When CoVS3 in P21/m is calculated with r²SCAN+rVV10, the cell volume per atom is 14.9 Å³ per atom. When the (001) surface of InRhO3 in Pnma (7.9 Å film) is calculated with HSE, the surface energy per unit area is 1.63 J/m2. We ran HSE on the (110) surface of CaAlSi in I41md (13.4 Å thin film) and found that its WF is 3.65 eV. We ran GGA-PBEsol on In3Al2P2As3 in Imm2 and found that its electron effective mass is 0.06 m₀. When beta-ZnP2 is calculated with PET-OMat-S (machine-learned potential), the formation energy per atom is -0.26 eV atom⁻¹. Measurements on ZnP2 (phase not stated) find a formation enthalpy of -101.7 kJ/mol, or -0.3513 eV/atom (298 K). When the (110) surface of TiW4 in I4/m (5.0 Å thin film) is calculated with r²SCAN, the surface energy per unit area is 4.00 J/m2. We ran PET-OMat-S (machine-learned potential) on the (100) surface of CoNi3Cu2 in Pmn21 (4.9 Å thin film) and found that its surface energy per unit area is 2.17 J/m2. When the (110) surface of K2PdF4 in C2/m (10.0 Å thin film) is calculated with MS1, the ionisation energy is 4.52 eV.